First-principles data

According to r²SCAN+rVV10, bare NiAl(110) has a d-band centre of top-layer Ni relative to the Fermi level of -1.64 eV.

According to RPBE, Ni(100) surface has a d-band centre of top-layer Ni relative to the Fermi level of -1.35 eV.

According to PBEsol, Ta(110) with a top layer of composition Ta0.75Ni0.25 (remark: the added element's arrangement is assumed) has a d-band centre of top-layer Ni relative to the Fermi level of -1.57 eV and a d-band centre of top-layer Ta relative to the Fermi level of 1.00 eV.